DFT results

monoclinic HfO2 (P21/c), interstitial Mo, in its lowest form at each charge by HSE06 (remark: the spin is unsure; not checked against measurements) → ΔE_f (q = 0) at a hydrostatic volume change ΔV/V_0 = -1.5% 301 meV, ΔE_f (q = 0) at a hydrostatic volume change ΔV/V_0 = +1.5% -270 meV, strain-induced shift in formation energy under -2% in-plane biaxial strain on (001), charge state q = 0 123 meV, strain-induced shift in formation energy under +2% in-plane biaxial strain on (001), charge state q = 0 -176 meV, formation energy relative to the unstrained crystal at -1% strain under [100] uniaxial stress, defect charge 0 81 meV, formation energy relative to the unstrained crystal at +1% strain under [100] uniaxial stress, defect charge 0 -73 meV